Calculated properties

Calculations on B5P2Bi2Sb in R3m (-3.6% biaxial strain in the (11-20) plane, other dimensions held) with r2SCAN meta-GGA yield a ⟨d$_{NN}$⟩ of 2.038 Å, a min. Bi–1NN distance of 2.210 Å and a longest Bi bond length in the first coordination shell of 2.306 Å.
Calculations on VS in F-43m with optPBE-vdW yield a magnetic moment of 1.1 μ_B/atom.